DFT results

| Compound | Functional | Remark | Result |
|---|---|---|---|
| amorphous Al0.8Ga0.2O1.29N0.14 on GaN | r²SCAN with hybrid band edges | a learned potential made the glass; this method failed a lab check: barrier for electrons | electron injection barrier 1.754 eV |
| W(110)/rhombohedral trifluoride-type AlF3(01−12) interface | r²SCAN+rVV10 with HSE06 band edges | - | Schottky barrier Φ_n 2.33 eV |
| Pt2Si/Si junction with (001) planes parallel to the interface on both sides | HSE06 hybrid DFT | an idealized interface; the same calculation in r2SCAN failed its lab check | n-type SBH 0.29 eV; p-type SBH 0.86 eV |
| Nd0.7P0.3O1.8/GaN | r²SCAN with hybrid band edges | a learned potential made the glass; this method failed a lab check: barrier for electrons; 4f levels left out | electron injection barrier 2.691 eV |